Calculated properties

When hexagonal LiO in P6₃/mmc, no. 194 (-4.5% biaxial strain in the (10-10) plane, other dimensions held) is calculated with GGA-PBEsol, the electron effective mass is 1.00 m₀.
We ran r²SCAN on TaLi₃O₄ in Pmn2₁, no. 31 (at 5 GPa) and found that its electron effective mass is 1.04 m₀.
When C7F5N in Pc is calculated with DFT-LDA (remark: doubtful), the electron effective mass is 9.24 m₀.
When NaAg2AlCl6 in R3 (+0.8% biaxial strain in the (10-10) plane) is calculated with r²SCAN, the electron effective mass is 0.37 m₀.
We ran r²SCAN on ordered Zn₀.₅Cd₀.₅P₄ in P1̄, no. 2 (remark: doubtful: the gap is so narrow that the bands may be inverted) and found that its electron effective mass is 0.38 m₀.
When B₃P₂As in P3m1, no. 156 is calculated with LDA (VWN), the electron effective mass is 0.31 m₀.
We ran r²SCAN on H₈N₂ClF in F4̄3m, no. 216 (at 2.5 GPa) and found that its electron effective mass is 0.44 m₀.
When WPbBa₂O₆ in C2/m, no. 12 is calculated with GGA-PBEsol (remark: doubtful), the electron effective mass is 0.55 m₀.
When N₃Cl in Cmc2₁, no. 36 (at 4 GPa) is calculated with r²SCAN+D3(BJ), the electron effective mass is 1.13 m₀.
When Hf₂CaBaO₆ in Fm3̄m, no. 225 is calculated with MS1, the electron effective mass is 0.49 m₀.
When C₁₄H₈S₆ in P2₁/c, no. 14 (at 4 GPa) is calculated with r²SCAN+D4, the electron effective mass is 1.60 m₀.
We ran HSE06+D3 on SbPSe4 in P-1 and found that its electron effective mass is 0.48 m₀.
When Bi₂Sr₃ in R3̄c, no. 167 is calculated with HSEsol, the electron effective mass is 0.13 m₀.
We ran GLLB-SC on ZrAl₄GeS₁₀ in Amm2, no. 38 (+1% biaxial strain in the (100) plane, other dimensions held) (remark: doubtful) and found that its electron effective mass is 0.61 m₀.
When CuPS₃ in P4₂/mnm, no. 136 (at 1 GPa) is calculated with HSE, the electron effective mass is 1.26 m₀.
We ran r²SCAN on Pb₂GeO₄ in I4/mmm, no. 139 (at 16 GPa) and found that its electron effective mass is 0.27 m₀.
We ran OFR2 on SnHf₂S₂Se₄ in P3m1, no. 156 (at 2 GPa) and found that its electron effective mass is 0.43 m₀.
When In₂CuLiSe₄ in I4̄2m, no. 121 is calculated with r²SCAN, the electron effective mass is 0.12 m₀.
We ran TASK on AuCs₂H₅ in I4mm, no. 107 (-2% biaxial strain in the (001) plane) and found that its electron effective mass is 0.89 m₀.
We ran LDA+U on HfCaN₂O₈ in P3̄, no. 147 (remark: doubtful) and found that its electron effective mass is 3.99 m₀.
We ran optB88-vdW on PbAuSeF in P4/nmm, no. 129 (on the lattice of AgPbSeF) and found that its electron effective mass is 0.38 m₀.
When AlIn₅P₅As in P3m1, no. 156 (on the lattice of Ga5AlP5As) is calculated with GGA-PBEsol, the electron effective mass is 0.36 m₀.
When PbI₂ in Pnma, no. 62 is calculated with GGA-PBEsol, the electron effective mass is 0.35 m₀.
When Ti₂ZrHfO₈ in Pm, no. 6 is calculated with GGA-PBEsol, the electron effective mass is 1.29 m₀.
When AlCrLu₂O₆ in P4/mmm, no. 123 is calculated with r²SCAN (remark: not the ground state), the electron effective mass is 0.48 m₀.
We ran rVV10 on C₄H₁₀N₄Se₂ in P1̄, no. 2 (at 4 GPa) and found that its electron effective mass is 1.94 m₀.
When KTlO in C2/m (-3.6% uniaxial strain along [010]) is calculated with DFT-LDA, the electron effective mass is 0.38 m₀.
When Y₂Li₂SiS₆ in Cc, no. 9 is calculated with r²SCAN, the electron effective mass is 1.11 m₀.
When TiGeO₄ in P4̄m2, no. 115 (on the lattice of HfGeO4) is calculated with GGA-PBEsol, the electron effective mass is 0.30 m₀.
We ran HSE on Rb₃SbF₆ in R3, no. 146 (+2% biaxial strain in the (0001) plane) (remark: doubtful) and found that its electron effective mass is 1.95 m₀.
When Pb3SnTe4 in C2/m (+1% biaxial strain in the (001) plane, other dimensions held) is calculated with r²SCAN (remark: doubtful), the electron effective mass is 0.15 m₀.
We ran r²SCAN+D3(BJ) on C₄H₆N₄O₃S₂ in P1̄, no. 2 (at 2 GPa) (remark: doubtful: the cell isn't fully relaxed) and found that its electron effective mass is 2.63 m₀.